{"formula": "pristine rhodium (111) substrate", "case": "C atom (bonded to 2 C, and to 2 Rh of the surface) of intact adsorbed dicobalt hexacarbonyl tert-butylacetylene, surface concentration Γ = 1.01 nm⁻²", "xc": "r²SCAN+rVV10", "remark": "partly dissociated, with a bond stretched by over 18%; at best metastable, as a reacted form is lower", "shortest C–C bond length [angstrom]": 1.40, "max. C-C bond distance [angstrom]": 1.53, "length of the shortest bond from carbon to surface rhodium [angstrom]": 2.02, "d_max(C–Rh) to the surface [angstrom]": 2.21, "height z (z = 0 at the top heavy atom of the adsorbate-free surface) [angstrom]": 1.8}
{"formula": "(111) surface of iridium with 25% of its fcc hollows occupied by oxygen in a 2×2 superstructure", "case": "C atom (bonded to 3 C, and to O of the surface) of intact adsorbed (1,3-cyclohexadiene)(methylcyclopentadienyl)iridium, surface concentration Γ = 0.98 nm⁻²", "xc": "r²SCAN+rVV10", "remark": "partly dissociated, with a bond stretched by over 18%; a bond of the surface opens", "shortest C–C bond length [angstrom]": 1.51, "max. C-C bond distance [angstrom]": 1.55, "length of the C-O bond to the substrate [angstrom]": 1.45, "height z (z = 0 at the top heavy atom of the adsorbate-free surface) [angstrom]": 1.7}
{"formula": "diamond(100)-2×1, clean, symmetric-dimer model", "case": "surface C atom (bonded to 3 C, and to S of the adsorbate; 0.1 Å above the adsorbate-free surface's top heavy atom) beside reacted EtSH (split into C2H5S (on C) and H (on C)), surface concentration Γ = 0.99 nm⁻²", "xc": "r²SCAN+rVV10", "remark": "other products may be lower", "shortest C–C bond length [angstrom]": 1.53, "max. C-C bond distance [angstrom]": 1.63, "d(C–S_ads) [angstrom]": 1.82}
{"formula": "surface-hydroxylated m-ZrO2(-111) (4.5 OH_br/nm²)", "case": "C atom (bonded to 3 C and Ru; one of 2 alike) of intact adsorbed Ru(EtCp)2, surface concentration Γ = 0.75 nm⁻²", "xc": "r²SCAN+rVV10", "shortest C–C bond length [angstrom]": 1.43, "max. C-C bond distance [angstrom]": 1.50, "bond distance R(C–Ru) [angstrom]": 2.18, "height z (z = 0 at the top heavy atom of the adsorbate-free surface) [angstrom]": 4.3}